Task: estimate the r2SCAN result for La2Pd3Hg5 [Ibam].
Answer: density 11.63 g/cm³, energy above competing phases 62 meV/atom, cohesive energy 2.77 eV/atom and states at Fermi level 0.44 per eV per atom

Task: estimate the r2SCAN result for La2NTe [P4/nmm].
Answer: density 6.51 g/cm³, energy above competing phases -28 meV/atom, cohesive energy 5.45 eV/atom and states at Fermi level 0.46 per eV per atom

Q: What does r2SCAN give for NaGa3O5 [C2/m]?
A: The density is 5.49 g/cm³, the energy above competing phases is 16 meV/atom and the cohesive energy is 4.70 eV/atom.

Task: estimate the HSE06+D3 result for TlIn7P8S32 [I-4].
Answer: density 3.41 g/cm³

Q: What does r2SCAN+U give for Ti21W2O48 [Pmm2]?
A: The density is 4.71 g/cm³ and the energy above competing phases is 34 meV/atom.

Q: What does PBEsol give for CaNiSi2 [Cmcm]?
A: The density is 3.93 g/cm³ and the states at Fermi level is 0.41 per eV per atom.

Task: estimate the r2SCAN result for Ni16GaSi31 [R3m].
Answer: density 4.95 g/cm³, energy above competing phases 56 meV/atom, cohesive energy 4.93 eV/atom and states at Fermi level 0.26 per eV per atom

Experimentally, GaAsO4 (hexagonal, P3121) has a density of 4.2 g/cm³.
Q: What does r2SCAN+rVV10 give for GaAsO4 (gallium(III) arsenate) [Pnma]?
A: The density is 5.19 g/cm³, the energy above competing phases is 11 meV/atom and the cohesive energy is 4.61 eV/atom.

Q: What does r2SCAN give for CsScSe2 [R3m]?
A: The density is 4.75 g/cm³, the energy above competing phases is 12 meV/atom and the cohesive energy is 4.27 eV/atom.

Q: What does r2SCAN give for Tl2Sr2TiNb2O10 [Ccc2]?
A: The density is 6.63 g/cm³, the energy above competing phases is -7 meV/atom and the cohesive energy is 5.97 eV/atom.

Experimentally, CuNi2S4 (Fd-3m) has a density of 4.76 g/cm³ (fletcherite).
Task: estimate the r2SCAN result for spinel CuNi2S4.
Answer: density 4.72 g/cm³, energy above competing phases -12 meV/atom, cohesive energy 4.01 eV/atom and states at Fermi level 0.41 per eV per atom

Q: What does r2SCAN+U give for TiWO4 [P2/c]?
A: The density is 6.69 g/cm³ and the energy above competing phases is 96 meV/atom.

Task: estimate the r2SCAN+rVV10 result for YI [P4/nmm].
Answer: density 5.31 g/cm³ and cohesive energy 3.96 eV/atom

Task: estimate the r2SCAN+rVV10 result for InAlSi2Se4S2 [I4/mcm].
Answer: density 3.44 g/cm³, energy above competing phases 78 meV/atom and cohesive energy 3.97 eV/atom

Task: estimate the r2SCAN+rVV10 result for CsCuSiS3 [P2_1].
Answer: density 3.41 g/cm³ and cohesive energy 4.07 eV/atom

Task: estimate the r2SCAN result for CeCoSi2 [Cmcm].
Answer: density 6.38 g/cm³, energy above competing phases -16 meV/atom, cohesive energy 5.24 eV/atom and states at Fermi level 0.80 per eV per atom